Formula; Symmetry; Case; experiment; Functional; Remark; Result
α-WO3; P4/ncc, #130; +1.5% uniaxial strain along [110]; unstrained WO3 (phase not stated): band gap 2.8 eV (indirect, approximate); HSE06; -; calculated E_gap 1.75 eV
monoclinic SnSi5N8; Pm, #6; -; -; PET-MAD-S 1.6 (machine-learned potential); -; mean atomic volume 11.3 A^3/atom
tetragonal titanium germanide (TiGe); P4/mmm, #123; -; -; optB88-vdW; -; density of electronic states g(E) within roughly 0.2 eV on either side of the Fermi level 0.600 states/eV per atom
trigonal B2Ga4As3Sb3; P3m1, #156; -; -; PET-OMat-S+D3(BJ) (machine-learned potential); without LO-TO splitting; maximum zone-center phonon frequency (no LO-TO splitting) 551 cm^-1
tetragonal cadmium mercury magnesium telluride (CdHg2MgTe4); I-4, #82; -; -; r²SCAN; without LO-TO splitting; maximum zone-center phonon frequency (no LO-TO splitting) 246 cm^-1
tetragonal yttrium scandium gallium carbide (YSc2GaC); P4/mmm, #123; -; -; r²SCAN; -; heat of formation -0.75 eV per atom
hexagonal IrCu3 intermetallic; P-6m2, #187; -; -; PBEsol; without LO-TO splitting; maximum zone-center phonon frequency (no LO-TO splitting) 255 cm^-1
triclinic TlInCl4Br2; P1, #1; -; -; r2SCAN+D3(BJ); doubtful; harmonic mean of the directional hole effective masses 2.911 m_0
orthorhombic barium strontium calcium sulfide (BaSr2CaS4); Cmmm, #65; -; -; SevenNet-l3i5 (machine-learned potential); -; bulk modulus 48 GPa
orthorhombic Ti3Ru4Cu intermetallic; Pmmm, #47; on the lattice of Ti3Ru4Al; -; r²SCAN; -; density of electronic states g(E) within roughly 0.2 eV on either side of the Fermi level 0.677 states/eV per atom
orthorhombic CaZr2SeO8; Cmmm, #65; on the lattice of CaZr2TeO8; -; MS-B86bl; -; calculated direct band gap 1.401 eV
tetragonal Mg2SnGeAs4; I-4, #82; -; -; TM; -; mean atomic volume 25.8 A^3/atom